First-principles data

an O vacancy near the interface of amorphous Al2O3 on β-Ga2O3(-201) (3.4 Å into the amorphous Al2O3 from interface 2, at a site bonded to 3 Al) was studied in HSE06 (remark: one site in one model; one charge is only metastable; a nearby site is lower; a lower state of another sort isn't counted; a lower structure may be missing; this method missed its lab check), where its transition level above valence band of β-Ga2O3 (+2/+1) equals 4.71 eV, its transition level below conduction band of β-Ga2O3 (+2/+1) equals -0.51 eV, its transition level above valence band of amorphous Al2O3 (+2/+1) equals 3.99 eV, its transition level below conduction band of amorphous Al2O3 (+2/+1) equals 1.45 eV, its transition level above valence band of β-Ga2O3 (+2/0) equals 4.23 eV and its transition level below conduction band of β-Ga2O3 (+2/0) equals -0.04 eV.